Simulation summary

Compound	Case	Functional	Remark	Shortest H–Ru distance between the molecule and the surface (H in the molecule, Ru in the surface) [angstrom]	Greatest lengthening of any hydrogen–hydrogen bond in the molecule upon adsorption [%]	q_Bader of the adsorbed molecule [e]
amorphous SiO2 with 4.1 OH per nm², carrying the product of O-H* + Ru(acac)2(CO)2 → O-Ru(acac)(CO)2* + Hacac	H2 adsorbed, 1.45 nm² cell	r2SCAN+rVV10	one patch of a glass that a learned potential made; the precursor's own reaction is doubtful; the slab has a lower form	1.75	13	0.05
a-TiO₂ with 4.1 OH nm⁻², bearing O-Ru(C₅H₅)* from O-H* + RuCp2 → O-Ru(C₅H₅)* + CpH	H2 adsorbed, 1.46 nm² cell	r2SCAN+rVV10	includes a rearrangement of the surface; one patch of a glass that a learned potential made	1.72	19	-0.04
Cu2O(100) with 5.6 bridging OH per nm² (a model of copper's native oxide), carrying the product of O-H* + Ru(dmpd)2 → O-Ru(dmpd)* + Hdmpd	H2 adsorbed, 1.43 nm² cell	r2SCAN+rVV10	a bond of the adsorbed molecule is much longer than in the gas; the precursor's own reaction is doubtful; the reference surface relaxed to a lower form	1.65	29	-0.09